First-principles data

- GeSi2N4 [Imma]: PBEsol lattice parameter along the a axis 5.584 Å, length of lattice vector b 5.604 Å, cell parameter along the c axis 7.914 Å
- Sc2GeSiO7 [Cm]: r2SCAN (remark: doubtful) m_h* (harmonic average over directions) 2.942 mₑ
- WTa [P2/m], tantalum-site niobium (next to 2 Ta and 6 W), sublattice concentration 1/16: r2SCAN substitution energy 0.06 eV
- AuGa, (001) film, about 13 Å thick, with Zn for the outermost Ga: PBEsol workfunction 4.31 eV
- (1 1 0) InAlN2 surface [P4/mmm], t_film = 4.4 Å: PBEsol VBM depth below vacuum 3.87 eV
- Al2CoIr, (110) film, thickness: approx. 8 Å: PBEsol density of states N(E) averaged over approximately E_F ± 0.2 eV 0.629 states/eV per atom
- (1 1 0) Pt3Cs2S2Se2 surface [Fmm2], t_film = 5.6 Å: PBEsol VBM depth below vacuum 3.45 eV
- Ti8Si7Ge [C2/m], silicon-site arsenic (site 3 of 4), sublattice concentration 1/14: PBEsol substitution energy -0.01 eV